DFT results

Within r2SCAN+U, NbV3O20P4 [#79] (temperature: 300) is found to have a lattice thermal conductivity along c at 300 K by the Boltzmann equation in r2SCAN+U of 2.57 W/(m K).
Within HSE06 hybrid DFT, Rb2WO6Se [#62] is found to have a calculated least direct gap of 4.70 eV, a calculated band gap with spin-orbit coupling of 4.58 eV, a density of 4.89 g/cm³ and an energy above competing phases of -4 meV/atom.
ordered Hf0.5Ti0.5Nb2O4N2 [#4] was studied in HSE06 hybrid DFT, where its magnetic moment equals 0.00 μB per atom.
Within r2SCAN meta-GGA, MnLaB4 [#65] is found to have a shear modulus of 116 GPa and a Young's modulus of 277 GPa.
Within r2SCAN meta-GGA, a CaLi2O(110) slab [#129] is found to have a surface energy of 0.57 J/m².
Within r2SCAN+rVV10, ordered In0.25Al0.75As [#31] is found to have a lattice thermal conductivity along a at 300 K by the Boltzmann equation in r2SCAN of 25.51 W/(m K), a lattice thermal conductivity along b at 300 K by the Boltzmann equation in r2SCAN of 21.61 W/(m K), a lattice thermal conductivity along c at 300 K by the Boltzmann equation in r2SCAN of 24.30 W/(m K), a free path beyond which half of the heat is carried at 300 K by the Boltzmann equation in r2SCAN of 369.1 nm, a mean lattice thermal conductivity with one isotope of each element at 300 K by the Boltzmann equation in r2SCAN of 23.87 W/(m K) and a share of the heat-carrying phonons' scattering that is by four-phonon collisions at 300 K by the Boltzmann equation in r2SCAN of 12.0 %.
a Hf2AgLaN4(01-12) slab [#164] was studied in r2SCAN meta-GGA, where its ionization energy equals 3.43 eV.
Within a model fitted to full electron-phonon transport (PBEsol, on bands fitted to HSE06's), Cd2MgPrCsS5 [#156] (carriers: electrons) is found to have a best power factor with electrons, as a mean over directions, by a model fitted to full matrix elements of 2.3 μW/(cm K²).
Mn2Rb2O3 [#14] (temperature: 300) was studied in Boltzmann equation in PET-OMat, on a structure that the potential relaxed and DFT didn't, where its share of the lattice thermal conductivity that is tunnelling between modes at 300 K by the Boltzmann equation in a learned potential equals 17.00 %, its share of the heat-carrying phonons' scattering that is by four-phonon collisions at 300 K by the Boltzmann equation in a learned potential equals 22.0 %, its free path beyond which half of the heat is carried at 300 K by the Boltzmann equation in a learned potential equals 11.3 nm, its lattice thermal conductivity along a at 300 K by the Boltzmann equation in a learned potential equals 1.74 W/(m K), its lattice thermal conductivity along b at 300 K by the Boltzmann equation in a learned potential equals 1.69 W/(m K) and its lattice thermal conductivity along c at 300 K by the Boltzmann equation in a learned potential equals 1.42 W/(m K).
ordered Hf0.5Ti0.5N [#166] was studied in r2SCAN meta-GGA, where its shear modulus equals 178 GPa and its Young's modulus equals 439 GPa.
silicon carbide [#31] was studied in DD-RSH-CAM, where its calculated excess of the least direct gap over the band gap by DD-RSH-CAM equals 0.51 eV.
RhMoSi [#62] was studied in r2SCAN meta-GGA, where its density equals 9.01 g/cm³, its energy above competing phases equals 43 meV/atom, its cohesive energy equals 5.83 eV/atom and its states at Fermi level equals 0.25 per eV per atom.